First-principles data

NiAl (Pm-3m, no. 221), randomly distributed Ga_Al substitutional defects, 12% of Al sites, equivalent to 6.1 per 100 total lattice sites; PBEsol; root-mean-square displacement of atoms from their ideal lattice positions 0.01 Å; maximum principal strain of any cell against the equal-volume ideal crystal, uncertainty up to 2 percentage points 0.1 %
amorphous In-Ga-Zn oxide (In:Ga:Zn = 1:1:4), O atom (bonded to 2 In and 1 Ga; 3.15 Å from the defect) at an O vacancy holding one H (charge +1; as H on metal; the missing O was bonded to 1 In and 3 Zn; nearest metals Zn at 1.8 Å, Zn at 1.8 Å, Zn at 2.0 Å, In at 2.4 Å and Ga at 3.6 Å); HSE06 on r2SCAN geometries (remark: such values missed their lab check; a learned potential made the glass); C_Q(¹⁷O) 4.38 MHz
3R-MoS2 (R3m), Br on S's site, on the 3a site with 3 Mo neighbours at a mean 2.40 Å; r2SCAN+rVV10 with HSE06 band edges (remark: such peaks were too low in GaN; this method missed its lab check on levels); luminescence peak if a centre of charge 0 captures a hole radiatively 0.89 eV
Zn at the Σ3 (112)[1-10] symmetric tilt grain boundary in fcc Ir, one solute atom per 0.72 nm²; PBEsol (remark: only its sign in r2SCAN was checked against measurements); Rice-Wang change in work of separation per solute atom, solute at its most stable site on either fracture surface (negative if embrittling) -1.21 eV
H-covered InN(000-1), reaction H* + H* → H2(g) (recombinative desorption) at two neighbouring top atoms (N-H and N-H), H on three top atoms in four, 1.30 nm² cell; RPBE//r2SCAN+rVV10 (remark: r2SCAN+rVV10 missed its lab check on barriers; a spin crossing wasn't calculated); reaction barrier 4.78 eV
α-cristobalite SiO2(101) with a single-silanol density of 4.9 nm⁻², reaction O-SiH2(NMe2)* + H2O → O-SiH2(OH)* + HNMe2 (co-reactant's ligand exchange; following O-H* + SiH2(NMe2)2 → O-SiH2(NMe2)* + HNMe2; the grafted Si is bonded to one O of the surface), simulation cell of area 1.63 nm²; transition-state theory on rev-vdW-DF2//r2SCAN+rVV10 (remark: r2SCAN+rVV10 missed its lab check on barriers); lg(r/s⁻¹) per vacant site for reaction from the gas phase at 100 °C and 1 Torr 1.3; lg(r/s⁻¹) per vacant site for reaction from the gas phase at 200 °C and 1 Torr 1.2; lg(r/s⁻¹) per vacant site for reaction from the gas phase at 300 °C and 1 Torr 1.1; lg(r/s⁻¹) per vacant site for reaction from the gas phase at 400 °C and 1 Torr 1.0; log10 k for the surface reaction of the adsorbed reactant (k in s⁻¹, 100 °C) 4.2; log10 k for the surface reaction of the adsorbed reactant (k in s⁻¹, 200 °C) 5.7
GaP, N-H pair (N_P–H_i), charge -1, atom: Ga with 1 H at 1.78 Å, 1 N at 2.08 Å and 3 P at 2.41 to 2.55 Å, 1.8 Å from the defect; r²SCAN; net Bader charge on Ga in the ground state 1.04 e; Δq_Bader(Ga) relative to the pristine bulk 0.24 e
hydroxylated m-HfO2(-111) with terminal and bridging OH coverages of 2.3 and 2.3 nm⁻², C atom (in C9H24HfN3; bonded to 3 H and N; one of 3 alike) of the adsorbed product of the step O-H* + Hf(NEtMe)4 → O-Hf(NEtMe)3* + HNEtMe, surface concentration Γ = 0.76 nm⁻²; HSE06 ΔSCF on r2SCAN+rVV10 geometries (remark: not checked against measurements; the product may have lower forms); core-level shift of C 1s, referenced to C bonded to 3 H and N in isolated Hf(NEtMe)4, mean of 4 such atoms -0.10 eV
cubic Sc2O3 (Ia-3, no. 206), Ta interstitial; DD-RSH-CAM (remark: a lower state may be missing; spin-orbit coupling matters here, and is left out; less sure for a partly filled d or f shell; the host's gap may be too wide; this method missed its lab check); (+2/+1) thermodynamic transition level above the valence band edge 4.97 eV; (+2/+1) thermodynamic transition level below the conduction band edge 2.31 eV; (+1/0) thermodynamic transition level above the valence band edge 5.28 eV; (+1/0) thermodynamic transition level below the conduction band edge 2.00 eV; (0/-1) thermodynamic transition level above the valence band edge 6.15 eV; (0/-1) thermodynamic transition level below the conduction band edge 1.13 eV
amorphous InGaZnO_x (In/Ga/Zn molar ratio 1/4/1), In atom (bonded to 5 O; to 6 O without the defect; 2.68 Å from the defect) at interstitial H (charge -1; as H on metal; nearest metals In at 1.7 Å, Ga at 2.6 Å, In at 2.7 Å, Ga at 2.8 Å and Zn at 2.8 Å); r²SCAN (remark: such values missed their lab check, which had only other elements; a learned potential made the glass; usually not the lowest form at this charge); QCC C_Q for In-115 -115 MHz; EFG asymmetry parameter η 0.72
reaction Ti(N(CH3)2)2Cl2* → Ti(N(CH3)2)2Cl* + Cl* on Al-terminated γ-TiAl(110) precovered with 7.3 CH3 per nm², A = 1.37 nm²; harmonic transition-state theory on optB88-vdW//rev-vdW-DF2 (remark: the same calculation in rev-vdW-DF2 missed its lab check on clean surfaces' barriers; the surface itself rearranges; the layer rearranges into a lower form than its reference; an adsorbed state may be short-lived; the barrier may be far too high, as the path may not begin at the reactant's lowest pose; counts from the reactant's rearranged layer; may be too fast, as any rise to the separated fragments isn't counted); log10(kf/s⁻¹) at 200 °C 2.8; log10(kf/s⁻¹) at 300 °C 4.3; log10(kf/s⁻¹) at 400 °C 5.4
gaseous AlMe2(iPr-amd), name: (N,N'-diisopropylacetamidinato)dimethylaluminium; binary-encounter-Bethe (BEB) theory on Hartree-Fock orbitals with an ωB97M-V threshold (remark: not checked against measurements); total EI cross section (50 eV) 30.6 Å²; total EI cross section (70 eV) 32.6 Å²; total EI cross section (100 eV) 31.8 Å²; total EI cross section (200 eV) 25.2 Å²; total EI cross section (500 eV) 14.7 Å²; total EI cross section (1000 eV) 8.90 Å²
SiO2/Si3N4 stack, Si atom (bonded to 3 N at 1.74 to 1.77 Å and 1 Se at 2.19 Å; bonded to the added Se; 6.0 Å into the amorphous Si3N4 from the other interface) at an N dangling bond (backed by two Si) with Se in place of the N (charge 0; 5.6 Å into the amorphous Si3N4 from the interface) in a stack; r2SCAN ΔSCF on HSE06 geometries (remark: atoms' shifts narrowly missed their lab check; one small model of the interface; the frozen core made Si's shifts 12% too large in test molecules); defect-induced shift in the Si 2p binding energy of the same atom -0.35 eV
first transition state in the aqueous oxidation of the Si-Si bond of SiH(OH)2-SiH3 (a cluster model of silicon) by H2O2 with F⁻, 3 further explicit waters, etchant at 1 mol/L, its parts already together, multistep oxidation; at this point: Si-O forms and H transfer; ωB97M-V/SMD//B3LYP-D4; WBI(Si–Si_leaving) 0.91; IAO atomic charge at the Si centre 1.22 e; IAO charge on the leaving Si 0.29 e; WBI(Si–O, forming) 0.29
amorphous indium zinc oxide with an atomic In:Zn ratio of 5:1, O atom (bonded to 2 In and 1 Zn; to 3 In and 1 Zn without the defect; 3.16 Å from the defect) at interstitial H (charge -1; as H on metal; nearest metals In at 1.8 Å, Zn at 1.9 Å, In at 2.8 Å, Zn at 2.9 Å and In at 2.9 Å); r²SCAN (remark: not checked against measurements; a learned potential made the glass; usually not the lowest form at this charge; without the cell's charged background, about 0.2 eV higher per unit of positive charge; with the core hole its sign may differ); initial-state ΔBE(O 1s) vs. the O mean in the defect-free film -0.08 eV; O 1s binding energy shift in the initial-state approximation, relative to the same atom without the defect -0.05 eV
gaseous WF5(SMe), name: pentafluoro(methanethiolato)tungsten; binary-encounter-Bethe (BEB) theory on G0W0 levels//ωB97X-D3(BJ) (remark: not checked against measurements); rate coefficient for ionization by electron impact (Maxwell–Boltzmann distribution, k_BT_e = 2 eV) 1.6e-16 m³/s; rate coefficient for ionization by electron impact (Maxwell–Boltzmann distribution, k_BT_e = 3 eV) 1.6e-15 m³/s; rate coefficient for ionization by electron impact (Maxwell–Boltzmann distribution, k_BT_e = 5 eV) 1.3e-14 m³/s; rate coefficient for ionization by electron impact (Maxwell–Boltzmann distribution, k_BT_e = 10 eV) 8.5e-14 m³/s
amorphous indium zinc oxide with an atomic In:Zn ratio of 1:3, O atom (bonded to 1 In and 3 Zn at 1.95 to 2.11 Å), non-defective cell, melt-quench realization 7; r²SCAN (remark: such values missed their lab check; a learned potential made the glass); C_Q(¹⁷O) -1.77 MHz; EFG asymmetry parameter η 0.70
MgO, N-Na pair (N_O–Na_Mg), charge -1, spin 1/2, about C4v symmetry, nucleus: N with 5 Mg at 2.10 to 2.12 Å and 1 Na at 2.21 Å, part of the defect and with the most spin; r2SCAN on HSE06 geometries; quadrupolar coupling constant CQ for nitrogen-14 6.64 MHz; spin density integrated over the atom's Voronoi cell 0.805 electrons
clean anatase TiO2(101), loss peak (mostly the Mo-O stretch of O bonded to Mo) in the infrared difference spectrum (after less before, reacting groups only, field normal to the surface, 20 cm-1 line width) of the step MoO2Cl* → MoO2* + Cl* (earlier: MoO2Cl2 dissociates at its bond to Cl), simulation cell of 1.2 nm²; r2SCAN+rVV10 (remark: not checked against measurements; the product may have lower forms); IR intensity loss per cell (equivalent single line of the same peak height) 5.4 km/mol
BAs (F-43m) with Cd on 1.56% of the B sites (5.7×10²⁰ cm⁻³), periodic array of neutral dopants, at the undoped r2SCAN lattice, no spin-orbit coupling; HSE06 on r2SCAN geometries (remark: not checked against measurements); computed band gap Eg of the undoped host 1.821 eV
bare Si(100), with buckled dimers (p(2×2)), N atom (in C4H12NSi; bonded to 2 C and Si, and to Si of the surface) of reacted SiH2(NEt2)2 (split into C4H12NSi (on Si) and C4H10N (on Si)), coverage 0.42 per nm²; r2SCAN+rVV10 (remark: other products may be lower); interatomic distance between bonded N and C atoms 1.51 Å; interatomic distance between bonded N and Si atoms 1.88 Å; N–Si bond length to the surface 1.96 Å; height h above the top non-H atom of the adsorbate-free slab 1.5 Å
single Nb atom adsorbed at an A-type, square-microfaceted step of Ru(0001); transition-state theory on r2SCAN+rVV10 with PBEsol's prefactor (remark: this method missed its lab check on barriers; the slab's magnetism may be an artefact); ledge-diffusion hop rate per path along the step bottom at 25 °C 0.0048 s⁻¹; ledge-diffusion hop rate per path along the step bottom at 100 °C 4.8 s⁻¹; ledge-diffusion hop rate per path along the step bottom at 250 °C 13000 s⁻¹; ledge-diffusion hop rate per path along the step bottom at 400 °C 1e+06 s⁻¹
Mo(110), with half a layer of O in threefold hollows (2×1), surface Mo atom (bonded to 2 O and 10 Mo, and to N of the adsorbate; 1.0 Å below the adsorbate-free surface's top heavy atom) beside intact adsorbed Hf(NEtMe)4, coverage 0.55 per nm²; r2SCAN on r2SCAN+rVV10 geometries (remark: at best metastable, as a reacted form is lower); Mo Bader charge (ground state) 0.71 e; Bader charge of Mo with the core hole (hole charge included) 0.24 e
CHC(O)CHCC* → CHCCHCC* + O* on Al/Ru-terminated RuAl(110); RPBE//rev-vdW-DF2 (remark: not checked against measurements); reaction energy relative to isolated adsorbed species, without coadsorbate interactions -0.88 eV
TiB2 (P6/mmm), Cd migration by the vacancy mechanism, on Ti's site, paired with a vacancy of Ti; r²SCAN (remark: not checked against measurements; may not be converged with the cell's size); vacancy–solute binding energy, positive for attraction 0.06 eV
cubic diamond (C), O substitutional, M_tot = 1 μ_B at q = -1, M_tot = 0 μ_B at q = -2; HSE06 (remark: such values missed their lab check); Franck–Condon shift dFC in charge state -1, from the geometry of charge state -2 0.10 eV; Huang–Rhys factor on the q = -1 potential energy surface, starting from the q = -2 structure 1.5; ħω_eff, charge state q = -1, along the -1/-2 configuration coordinate 66 meV; Franck–Condon shift dFC in charge state -2, from the geometry of charge state -1 0.14 eV; Huang–Rhys factor on the q = -2 potential energy surface, starting from the q = -1 structure 1.9; ħω_eff, charge state q = -2, along the -1/-2 configuration coordinate 74 meV
gas-phase reaction SiCl(CH3)3 + CH3CH2OH → SiCl(CH3)2(OCH2CH3) + CH4; ωB97X-D3(BJ); molar reaction entropy ΔrS at T = 298 K and p = 1 bar -17.3 J/(mol K); zero-point energy correction to the reaction enthalpy -1.9 kJ/mol
amorphous InGaZnO_x (In/Ga/Zn molar ratio 3/2/1), Ga atom (bonded to 5 O; 3.60 Å from the defect) at an O vacancy (charge 0; the missing O was bonded to 1 In, 1 Ga and 1 Zn; nearest metals Zn at 2.1 Å, In at 2.3 Å, Ga at 2.5 Å, Ga at 2.6 Å and Zn at 3.2 Å); r²SCAN (remark: not checked against measurements; a learned potential made the glass; with the core hole its sign may differ); initial-state ΔBE(Ga 1s) vs. the Ga mean in the defect-free film 0.31 eV; Ga 1s binding energy shift in the initial-state approximation, relative to the same atom without the defect 0.05 eV
amorphous Si3N4 slab bearing 4.3 NH2 and 4.3 NH per square nanometer of surface, band of the antisymmetric N-H stretch of weakly hydrogen-bonded NH2 bonded to Hf and Si (one mode per cell) at the reacting site after the step N-H* + HfCl4 → N-HfCl3* + HCl, simulation cell of 1.2 nm²; PBEsol (remark: one small patch, and a learned potential made the glass; the product may have lower forms); mean bond distance of the stretching bonds 1.027 Å
the aqueous cleavage of the Ge-O bond of GeF3-OSi(OH)3 (a cluster model of a silicate of Ge) by HF2⁻, 3 further explicit waters, etchant at 1 mol/L, an alternative to the lowest path found, associative path; ωB97M-V/C-PCM//B3LYP-D4 (remark: this method missed its lab check; rough, as a constrained structure stands in for a saddle); overall free-energy barrier ΔG‡ (25 °C, largest climb from the reactants or any earlier minimum) 41.7 kJ/mol
gas-phase EI fragmentation pathway PtCl2(CO)2 + e⁻ → [PtCl2(CO)]⁺ + CO + 2e⁻; CCSD(T)//ωB97X-D3(BJ) (remark: not checked against measurements); 0 K thermochemical threshold energy 11.65 eV
amorphous InGaZnO_x (In/Ga/Zn molar ratio 2/3/1), Ga atom (bonded to 4 O at 1.84 to 1.88 Å) (the lower in coupling of 2 such), non-defective cell, melt-quench realization 7; r²SCAN (remark: such values missed their lab check; a learned potential made the glass); ⁷¹Ga quadrupolar coupling constant C_Q -15.7 MHz; EFG asymmetry parameter η 0.34